Simulation summary

Q: What does r²SCAN give for Co replacing Al at a mixed edge–screw threading dislocation with an a+c Burgers vector in AlN [P6₃mc] (b = 1/3⟨11-23⟩, line direction [0001], slip plane (11̄00), lowest-energy core found, one defect every 10.0 Å along the line)?
A: The distance from Co to its nearest atom (in the bulk, charge -1) is 2.01 Å, the Löwdin charge of Co (in the bulk, charge -1) is 1.23 e and the Hirshfeld moment of Co (in the bulk, charge -1) is 2.48 μB.